r2SCAN predicts that NbMo3 (P4/mmm) has a density of states N(E) averaged over approximately E$_{F}$ ± 0.4 eV of 0.506 states/eV per atom.

PBEsol gives a neutral Pt vacancy (site 2 of 4) in Hf2Pt9Bi (P4/mmm) (24-atom cell) a density of states N(E) averaged over approximately E$_{F}$ ± 0.4 eV of 0.443 states/eV per atom.

rVV10 gives the Sb$_{\mathrm{S}}$ defect (site 1 of 4) in trigonal NbZrHf$_{2}$S$_{8}$ (P$\bar{3}$m1, trigonal) (on 1 of 24 sublattice sites) a density of states N(E) averaged over approximately E$_{F}$ ± 0.4 eV of 0.340 states/eV per atom.

HSEsol gives La3Al4Ge2 (C2/m) a density of states N(E) averaged over approximately E$_{F}$ ± 0.4 eV of 0.292 states/eV per atom.

r2SCAN gives the Zr$_{\mathrm{Ti}}$ defect in tetragonal NbTi$_{2}$Mg (P4/mmm, tetragonal) (on 1 of 16 sublattice sites) a density of states N(E) averaged over approximately E$_{F}$ ± 0.4 eV of 1.230 states/eV per atom.

r2SCAN gives hexagonal Ta (P6$_{3}$/mmc, hexagonal) a density of states N(E) averaged over approximately E$_{F}$ ± 0.4 eV of 0.714 states/eV per atom.

HSE06 gives orthorhombic VTiW$_{2}$O$_{8}$ (Imm2, orthorhombic) a density of states N(E) averaged over approximately E$_{F}$ ± 0.4 eV of 0.341 states/eV per atom.

As measured, AlFe3 (Fm-3m) has an ordered moment of 1.46 μB (for Fe, Fe II site, average). LDA gives cubic AlFe$_{3}$ (Fm$\bar{3}$m, cubic) a density of states N(E) averaged over approximately E$_{F}$ ± 0.4 eV of 1.187 states/eV per atom, a spin polarization near the Fermi level of -3.63 % and a largest single-site spin moment (m$_{max}$) of 2.185 μB.

HSE06 predicts that a neutral Zn-on-Pt antisite in Sc4PtZn2Ga (R-3m) (32-atom cell) has a density of states N(E) averaged over approximately E$_{F}$ ± 0.4 eV of 0.398 states/eV per atom.

PBEsol gives a neutral Al vacancy (next to 6 Al, 4 Pt and 4 Ru) in RuRhPt2Al4 (P4mm) (32-atom cell) a density of states N(E) averaged over approximately E$_{F}$ ± 0.4 eV of 0.361 states/eV per atom.

LDA gives rhombohedral Ag$_{2}$Sr$_{3}$ (R$\bar{3}$, rhombohedral) a density of states N(E) averaged over approximately E$_{F}$ ± 0.4 eV of 0.739 states/eV per atom.

r2SCAN gives Ti15BiGa8N8 (P3m1) a density of states N(E) averaged over approximately E$_{F}$ ± 0.4 eV of 0.455 states/eV per atom.